Q: What does r2SCAN meta-GGA give for O_P at the perfect screw dislocation in In1 P1 (No. 216) (Burgers vector 1/2⟨110⟩, line along ⟨110⟩, core structure: glide set, reconstructed with a double period, one defect per 16.7 Å of line) (remark: this method missed its lab check in Si)?
A: The dislocation binding energy of the defect with charge +1, positive if attractive is 1.25 eV and the dislocation binding energy of the defect with charge 0, positive if attractive is 1.21 eV.